compound & space group & system & theory & coherence fraction κC/κL at 300 K (MLIP, BTE, one element's mass changed) [%] & four-phonon scattering fraction for heat-carrying phonons at 300 K (BTE, MLIP, one element's mass changed) [%] & mean free path Λ50 at which the normalized cumulative κ_lat reaches 0.5 (BTE with an ML potential, one element's mass modified, T = 300 K) [nm] & a-axis phonon thermal conductivity κph at T = 300 K (Boltzmann transport, machine-learned force field, one element's mass artificially changed) [W m⁻¹ K⁻¹] & BTE-calculated LTC along the b axis at 300 K using a machine-learned force field with one element assigned a different mass [W m⁻¹ K⁻¹] & κ_lat,c (300 K, BTE, ML potential, mass substitution on one element) [W m⁻¹ K⁻¹] \\
\hline
B₂GaO₆Y & R-3 & temperature: 300, mass of: Y, mass: 138.9 & Boltzmann equation in PET-MAD, on a structure that the potential relaxed and DFT didn't, with Y's mass set to 138.9 & 5.44 & 3.8 & 41.5 & 6.96 & 6.96 & 7.81 \\
Ca3CdCo8O16 & Pm & temperature: 300, mass of: Cd, mass: 40.1 & Boltzmann equation in PET-MAD, on a structure that the potential relaxed and DFT didn't, with Cd's mass set to 40.1 & 2.06 & 3.6 & 54.5 & 12.87 & 42.49 & 16.79 \\
IrP₂RhTe₂ & P2₁ & temperature: 300, mass of: Rh, mass: 192.2 & Boltzmann equation in PET-MAD, on a structure that the potential relaxed and DFT didn't, with Rh's mass set to 192.2 & 0.13 & 5.0 & 119.2 & 25.35 & 30.71 & 28.77 \\
Cs2Ga2TaVO9 & P21/m & temperature: 300, mass of: V, mass: 74.9 & Boltzmann equation in PET-MAD, on a structure that the potential relaxed and DFT didn't, with V's mass set to 74.9 & 30.81 & 18.2 & 7.2 & 1.08 & 1.32 & 1.15 \\